Task: estimate the ωB97X-D3(BJ) result for gas-phase ligand exchange between Rh(CH2CHCH2)(CO)2 and SiCl(CH3)3 to form RhCl(CO)2 and Si(CH2CHCH2)(CH3)3.
Answer: r_Rh–Cl (new bond in product 1) 2.24 angstrom, first-product Mayer bond order for the newly created Rh–Cl bond 0.84, first product's Hirshfeld charge on rhodium 0.27 e, distance between the newly bonded Si and C atoms in the second product 1.89 angstrom, Si–C Mayer bond order in the second product (new bond) 1.03 and Hirshfeld charge of the silicon atom in the second product 0.39 e

Q: What does ωB97X-D3(BJ) give for the reactant complex of the gas-phase protolysis Rh(OH)2Cl + H2O → Rh(OH)3 + HCl (singlet)?
A: The length of the Rh–Cl bond that is cleaved in the reaction is 2.23 angstrom, the MBO of the Rh–Cl bond that breaks in the reaction is 0.94, the length of the H–O bond that is cleaved in the reaction is 0.97 angstrom, the MBO of the H–O bond that breaks in the reaction is 0.95, the rhodium–oxygen distance for the bond that the reaction forms is 2.17 angstrom and the Mayer bond order (MBO) of the Rh–O bond created during the reaction is 0.40.

Q: What does ωB97X-D3(BJ) give for a reaction intermediate of RhCl3 + Ga(CH3)3 → Rh(CH3)Cl2 + Ga(CH3)2Cl (ligand exchange, gas phase) (singlet, with both the old and the new bonds)?
A: The length of the Rh–Cl bond that is cleaved in the reaction is 2.26 angstrom, the MBO of the Rh–Cl bond that breaks in the reaction is 0.87, the length of the Ga–C bond that is cleaved in the reaction is 2.17 angstrom, the MBO of the Ga–C bond that breaks in the reaction is 0.48, the rhodium–carbon distance for the bond that the reaction forms is 2.22 angstrom and the Mayer bond order (MBO) of the Rh–C bond created during the reaction is 0.63.

Q: What does ωB97X-D3(BJ) give for the reactant complex of the gas-phase ligand exchange Rh(CH3)2Cl + Al(CH3)3 → Rh(CH3)3 + Al(CH3)2Cl (singlet)?
A: The length of the Rh–Cl bond that is cleaved in the reaction is 2.28 angstrom, the MBO of the Rh–Cl bond that breaks in the reaction is 0.76, the length of the Al–C bond that is cleaved in the reaction is 2.01 angstrom, the MBO of the Al–C bond that breaks in the reaction is 0.87, the rhodium–carbon distance for the bond that the reaction forms is 2.56 angstrom and the Mayer bond order (MBO) of the Rh–C bond created during the reaction is 0.20.